First-principles data

crystal; space group; theory; volume [Å³/atom]
Zr2Tc; Cmcm; r²SCAN; 19.6
Th3BSe2; C2/m; r²SCAN+rVV10; 25.1